First-principles data

Q: What does r2SCAN+rVV10 give for triclinic Pd1 Se3 Te1 [P-1]?
A: The computed band gap is 0.15 eV.

Q: What does HSE06 give for triclinic Cr1 H2 Np1 O6 [P-1]?
A: The computed band gap is 1.92 eV.

Task: estimate the r²SCAN result for tetragonal Mg1 Pt2 [I41/amd].
Answer: computed band gap 0.00 eV

Task: estimate the HSE06 result for triclinic C14H10F3NO [P-1].
Answer: computed band gap 3.85 eV

Q: What does HSE06 give for FeTiF6 [P-1]?
A: The computed band gap is 2.21 eV.

Q: What does HSE06 give for cubic As1 Rh1 S1 [P213]?
A: The computed band gap is 1.92 eV.
Experimentally, As1 Rh1 S1 (phase not stated) has a band gap of 1.2 eV.

Task: estimate the r2SCAN+rVV10 result for triclinic CuSO4·H2O [P-1].
Answer: computed band gap 1.53 eV

Task: estimate the r²SCAN result for monoclinic Ag1 Ca3 Sr1 [P21/m].
Answer: computed band gap 0.00 eV

Task: estimate the HSE06 result for monoclinic F1 O2 Sb1 [C2/c].
Answer: computed band gap 3.26 eV

Q: What does HSE06 give for hexagonal Ge3 K1 O9 Ta1 [P-6c2]?
A: The computed band gap is 5.56 eV.

Task: estimate the HSE06 result for AgInSe2 [R3m].
Answer: computed band gap 0.00 eV
When AgInSe2 (I-42d) is measured, the band gap is 1.2 eV.

Q: What does r²SCAN give for tetragonal In1 Sc1 Y1 [I4mm]?
A: The computed band gap is 0.00 eV.